AuPSe (#148) | r2SCAN | E_form -0.1 eV per atom
Li3O4Ta (#31) | r2SCAN | E_form -2.7 eV per atom
CoLi2O2 (#71) | r2SCAN | E_form -1.6 eV per atom
LuRu3Si2 (#191) | r2SCAN | E_form -0.7 eV per atom
ordered Cs0.5K0.5Sn (#86) | r2SCAN | E_form -0.2 eV per atom
Al3Re3Ru2V2 (#123) | r2SCAN | E_form -0.5 eV per atom
ordered K1.5Na0.5CrO4 (#164) | PBE | E_form -2.0 eV per atom
RhSbAs (Pmn21) | r2SCAN+rVV10 | E_form -0.5 eV per atom
Zr3Ru (I-42m) | r2SCAN | E_form -0.3 eV per atom
AsMg3Sb (#11) | r2SCAN+rVV10 | E_form -0.6 eV per atom
Cs2Ge4Mg (#216) | r2SCAN | E_form -0.2 eV per atom
BeCoF5 (#85) | r2SCAN | E_form -2.7 eV per atom
ordered Sc0.5Al0.5N (#141) | HSEsol | E_form -1.7 eV per atom
rutile-type BeF2 | r2SCAN | E_form -3.2 eV per atom [measured: BeF2 (phase not stated): formation enthalpy -1026.8 kJ/mol (298 K)]
Br2ClV (#70) | r2SCAN+U | E_form -1.2 eV per atom
FFeO (#29) | r2SCAN+U | E_form -2.1 eV per atom
Ta3NbGa2C2 (P3m1) | r2SCAN | E_form -0.6 eV per atom
Al5Bi2Br5Se8 (#156) | r2SCAN+D4 | E_form -0.9 eV per atom
CCaMn2Si2 (#123) | r2SCAN | E_form -0.3 eV per atom
BaPd4Sn2 (#140) | PBE | E_form -0.6 eV per atom
GeRhTh (#187) | r2SCAN | E_form -1.0 eV per atom
GeTe2Th2 (#166) | r2SCAN+rVV10 | E_form -1.1 eV per atom
EuIn2 (#65) | PBE | E_form -0.4 eV per atom
Fe4Mn2Si6Th5 (#107) | r2SCAN | E_form -0.5 eV per atom
Y2In3Sn3 (Pmmm) | r2SCAN | E_form -0.5 eV per atom
PtS2Tl2 (#55) | r2SCANh | E_form -0.5 eV per atom
CuMnO3 (Cmc21) | r2SCAN | E_form -1.4 eV per atom
N4Ti2Zr (#166) | r2SCAN | E_form -1.7 eV per atom
Ca4Gd2Mg3 (I4/mmm) | PBE | E_form -0.1 eV per atom
S2SeZr (#62) | r2SCAN | E_form -1.4 eV per atom
CsGeLuS4 (#148) | r2SCAN+rVV10 | E_form -1.4 eV per atom
W4P (P-4m2) | r2SCAN | E_form -0.1 eV per atom